Computed values

## PdCuIn in P3m1
MACE-MPA-0 (machine-learned potential) results
volume: 16.2 Å³ per atom

## CoMn in R-3m, +2.4% shear strain between [11-20] and [0001]
LDA (VWN) results
remark: doubtful
largest spin moment on one atom: 0.000 μB

## Zr4In2BO in P-3m1
RPBE results
density of states at the Fermi level: 0.503 states/eV per atom

## Mg10AlAs in Amm2
PBE results
calculated band gap: 0.00 eV